We ran MS2 on the strontium ruthenium rhodium silicide SrRuRhSi$_2$ [I$\bar{4}$m2, tetragonal] and found that its DOS near E$_F$ (about ±0.2 eV) is 0.456 states/eV per atom.